1. Nb2W2S5Se3 (Pm), As substituting for S (site 2 of 5), 1 in 10: HSE06+D3(BJ) electronic density of states near the Fermi level (within about 0.4 eV) 0.353 states/eV per atom
2. bixbyite diindium trioxide, Lu substituting for In (Lu_In) (site 1 of 2), 1 out of 16: MS0 (remark: doubtful: it includes the strain energy of another functional's geometry) ΔE_sub -4.73 eV
3. Ba2GeO2Te2 (P21/m, monoclinic), (010)-oriented surface, t_film = 12.8 Å: PBEsol ionization energy 5.04 eV
4. ordered Mg0.8Zn0.2In (P-1, triclinic): r²SCAN+D3(BJ)-ATM ΔEf -0.08 eV atom⁻¹